Simulation summary

TiGeO4 (P2/c) / GGA-PBEsol / lattice constant a: 4.445 Å / lattice constant b: 5.404 Å / lattice constant c: 4.848 Å
GeIrV₆ (Pm-3), Zn on the Ge site, 1 in every 4 substituted / r2SCAN meta-GGA / lattice constant a: 4.746 Å / mean distance from the doped site to its 12 nearest neighbours: 2.671 Å / change in volume per atom: -0.089 %